Calculated properties

Compound, Space group, Functional, ρλ along the worst axis [×10⁻¹⁶ Ω m²]
Ir₅NiSc₆, Cmmm, r²SCAN, 27.6